DFT results

Y2HfP3 in P-3m1, trigonal, erbium incorporated on the yttrium sublattice, sublattice concentration 1/8; PBEsol; unit cell dimension a: 3.838 Å; lattice parameter c: 9.490 Å; doped-site bond distance d_avg, averaged over the 6 nearest neighbours: 2.756 Å; volumetric strain based on volume per atom: -0.169 %
Ti2Mn4Al3 in P-3m1, trigonal; PBEsol; unit cell dimension a: 4.172 Å; lattice parameter c: 7.600 Å
SrTa2O6 in P-31m; HSE06; unit cell dimension a: 5.309 Å; lattice parameter c: 5.336 Å; crystal density: 6.953 g/cm3; mean NN distance: 2.048 Å; minimum nearest-neighbour distance: 1.983 Å
Fe3PtB4 in Imm2, orthorhombic; PBEsol; unit cell dimension a: 3.012 Å; length of lattice vector b: 2.983 Å; lattice parameter c: 15.13 Å; crystal density: 9.914 g/cm3; mean NN distance: 1.975 Å; average distance from Pt to its 7 nearest neighbors: 2.272 Å
BaAg2TiF8 in P2/m, monoclinic, gallium incorporated on the titanium sublattice, sublattice concentration 1/4; r2SCAN; unit cell dimension a: 4.556 Å; length of lattice vector b: 7.534 Å; lattice parameter c: 5.427 Å; doped-site bond distance d_avg, averaged over the 6 nearest neighbours: 1.908 Å; volumetric strain based on volume per atom: -1.874 %
RbDyO2 in R-3m, La substituting for Dy, 1 in 7; PBEsol; unit cell dimension a: 3.497 Å; lattice parameter c: 19.34 Å; doped-site bond distance d_avg, averaged over the 6 nearest neighbours: 2.416 Å; volumetric strain based on volume per atom: 2.177 %
Ba2F5 in Ibam, orthorhombic; r2SCAN; unit cell dimension a: 6.944 Å; length of lattice vector b: 13.70 Å; lattice parameter c: 4.952 Å
Y3ScO6 in R-3, rhombohedral, manganese incorporated on the scandium sublattice (site 2 of 2), sublattice concentration 1/4; r2SCAN; unit cell dimension a: 9.388 Å; lattice parameter c: 10.97 Å; doped-site bond distance d_avg, averaged over the 6 nearest neighbours: 2.034 Å; volumetric strain based on volume per atom: -1.406 %
Ti3TaCo8 in P-4m2, tetragonal, zirconium incorporated on the titanium sublattice (next to 12 Co, 2 Ta and 2 Ti), sublattice concentration 1/6; PBEsol; unit cell dimension a: 4.672 Å; lattice parameter c: 6.610 Å; doped-site bond distance d_avg, averaged over the 16 nearest neighbours: 2.809 Å; volumetric strain based on volume per atom: 1.517 %
LaBrI2, sulfur incorporated on the bromine sublattice in a sheet, sublattice concentration 1/8; HSE06; unit cell dimension a: 4.371 Å; length of lattice vector b: 9.942 Å; geometric thickness (center to center of the outermost atoms): 4.188 Å; doped-site bond distance d_avg, averaged over the 2 nearest neighbours: 2.832 Å; ΔA_atom/A_atom: -0.485 %
TiNi7 in Fm-3m, cubic, hafnium incorporated on the titanium sublattice, sublattice concentration 1/4; r2SCAN; unit cell dimension a: 7.090 Å; doped-site bond distance d_avg, averaged over the 12 nearest neighbours: 2.556 Å; volumetric strain based on volume per atom: 1.441 %
ScCu9Ga2 in C2/m, Zn substituting for Ga, 1 in 6; r2SCAN; unit cell dimension a: 8.392 Å; length of lattice vector b: 4.850 Å; lattice parameter c: 8.320 Å; doped-site bond distance d_avg, averaged over the 16 nearest neighbours: 2.873 Å; volumetric strain based on volume per atom: -0.109 %